MgPd8 in I4/mmm; r2SCAN; calculated band gap 0.00 eV
KRuO4 in I41/a; HSE06; calculated band gap 1.62 eV